Computed values

compound	space group	method	density of states at the Fermi energy [per eV per atom]
HfMg2Rh3	P-3m1	r²SCAN	0.28
AgCaPd4	F-43m	r²SCAN	0.59
BiInO6Ru	P-31c	r²SCAN	0.18
Cr3NiS6	R-3	r²SCAN	0.43
La3YAl4	P4/mmm	r²SCAN	0.29
ordered LaIn0.25Ga0.75	R-3m	r²SCAN	0.47
Pb3SeZr5	P63/mcm	r²SCAN	0.35
La4SbTeS2	Imma	r2SCAN+rVV10	0.48